CaNi2Al9 (space group I41/amd, tetragonal) by DFT (r2SCAN) → quadrupole coupling size (Ni) 2.41 MHz, highest NQR line (Ni) 1.21 MHz
SrAlTaO5 (space group C2/c, monoclinic) by DFT (r2SCAN) → quadrupole coupling size (Al) 2.29 MHz, highest NQR line (Al) 0.618 MHz, field gradient Vzz (Ta) 12.7 ×10²¹ V/m², field gradient's asymmetry (Ta) 0.90, quadrupole coupling size (Ta) 973 MHz, highest NQR line (Ta) 190 MHz
Mg3Pd2AuGa3 (space group P-62m) by DFT (r2SCAN) → quadrupole coupling size (Pd) 41.6 MHz, highest NQR line (Pd) 12.5 MHz, field gradient Vzz (Ga) 6.79 ×10²¹ V/m², field gradient's asymmetry (Ga) 0.11, quadrupole coupling size (Ga) 28.1 MHz, highest NQR line (Ga) 14.1 MHz
KMnBr3 (space group Pnma, orthorhombic) by r2SCAN+U+rVV10 → quadrupole coupling size (Mn) 16.8 MHz, highest NQR line (Mn) 4.68 MHz
Cs2CaCdBi2 (space group P-4m2, tetragonal) by r2SCAN+rVV10 → quadrupole coupling size (Bi) 597 MHz, highest NQR line (Bi) 95.8 MHz
coulsellite (Na3CaMg3AlF14) by DFT (r2SCAN) → quadrupole coupling size (Ca) 5.09 MHz, highest NQR line (Ca) 1.09 MHz, field gradient Vzz (Mg) -0.82 ×10²¹ V/m², field gradient's asymmetry (Mg) 0.94, quadrupole coupling size (Mg) 3.96 MHz, highest NQR line (Mg) 1.06 MHz
Co(N2H5)2(SO4)2 (space group P-1) by r2SCAN+U+rVV10 → quadrupole coupling size (S) 1.05 MHz, highest NQR line (S) 0.562 MHz
C32H16Cl2GeN8 (space group P-1) by r2SCAN+rVV10 → quadrupole coupling size (Cl) 32.6 MHz, highest NQR line (Cl) 16.3 MHz